First-principles data

At the PET-OMat-S (machine-learned potential) level, Hg at the Al position (Hg_Al) (site 3 of 8) in Ti2TaMoAl8 [No. 25] (substituted fraction x = 1/16) shows a substitution energy of 1.4 eV.